Computed values

Formula, Symmetry, Case, Theory, Result
Ca3Ir2Zn3, Cmcm, -, r2SCAN+SOC, density of electronic states g(E) within roughly 0.4 eV on either side of the Fermi level 0.384 states/eV per atom
InNi2U2, P4/mbm, "substitutional Mg on the In site, on 1 of 6 sublattice sites", BEEF-vdW, density of electronic states g(E) within roughly 0.4 eV on either side of the Fermi level 2.203 states/eV per atom; total magnetic moment per cell 19.12 μ_B; maximum spin magnetic moment on a single atom 1.724 μ_B
MgAuIn, F-43m, "Ag substituting for In, 1 in 16", DFT-HSE06, density of electronic states g(E) within roughly 0.4 eV on either side of the Fermi level 0.381 states/eV per atom
As3S2SbSc6, P-1, "neutral As on the Sc site (next to 3 As and 3 S), periodic cell with 36 atoms", DFT-HSE06, density of electronic states g(E) within roughly 0.4 eV on either side of the Fermi level 0.266 states/eV per atom
AgPt3Sn4Sr2, P-4m2, "substitutional Ni on the Pt site (4-fold site), on 1 of 12 sublattice sites", DFT-HSE06, density of electronic states g(E) within roughly 0.4 eV on either side of the Fermi level 0.376 states/eV per atom
IrNb3, Pm-3n, "substitutional Hf on the Ir site, on 1 of 8 sublattice sites", DFT-r2SCAN, density of electronic states g(E) within roughly 0.4 eV on either side of the Fermi level 0.729 states/eV per atom
Hf2TaPt9, P4/mmm, "neutral Hf vacancy, 24-atom cell", DFT-HSE06, density of electronic states g(E) within roughly 0.4 eV on either side of the Fermi level 0.307 states/eV per atom
Ge3NTi5, P63/mcm, -, r2SCAN+SOC, density of electronic states g(E) within roughly 0.4 eV on either side of the Fermi level 0.546 states/eV per atom
Co4Fe3Ni5, P2/m, -, DFT-PBEsol, density of electronic states g(E) within roughly 0.4 eV on either side of the Fermi level 0.892 states/eV per atom; spin polarization near the Fermi level -42.11 %; maximum spin magnetic moment on a single atom 2.723 μ_B
CuGeNi6, P-6m2, "substitutional Pt on the Ni site (site 1 of 2), on 1 of 18 sublattice sites", MS-PBEl, density of electronic states g(E) within roughly 0.4 eV on either side of the Fermi level 0.887 states/eV per atom; spin polarization near the Fermi level -46.77 %; total magnetic moment per cell 7.504 μ_B; maximum spin magnetic moment on a single atom 0.529 μ_B
MoO12W4, I4/mmm, "substitutional Ta on the W site, on 1 of 8 sublattice sites", DFT-PBEsol, density of electronic states g(E) within roughly 0.4 eV on either side of the Fermi level 0.364 states/eV per atom; spin polarization near the Fermi level -11.88 %; maximum spin magnetic moment on a single atom 0.977 μ_B
Pd3Te10Zr2, P-1, "neutral Pd on the Te site (site 1 of 5), periodic cell with 30 atoms", rVV10, density of electronic states g(E) within roughly 0.4 eV on either side of the Fermi level 0.463 states/eV per atom
HfTiS2, Imm2, -, LAK, density of electronic states g(E) within roughly 0.4 eV on either side of the Fermi level 0.162 states/eV per atom
Zr3TiO, Pm-3m, "neutral Ti vacancy, 35-atom cell", DFT-HSE06, density of electronic states g(E) within roughly 0.4 eV on either side of the Fermi level 0.656 states/eV per atom
CoCuSnBi, P3m1, "neutral Cu vacancy, 36-atom cell", HSEsol, density of electronic states g(E) within roughly 0.4 eV on either side of the Fermi level 0.453 states/eV per atom
MgGa6Al, P4/mmm, "neutral Al vacancy, 32-atom cell", DFT-r2SCAN, density of electronic states g(E) within roughly 0.4 eV on either side of the Fermi level 0.350 states/eV per atom